First-principles data

Formula	Space group	Theory	Mean atomic volume [Å³ per atom]
InGaAl4N6 (indium gallium aluminum nitride)	Cm	PBEsol	11.4
Cd3S2Se	P-3m1	r2SCAN	21.2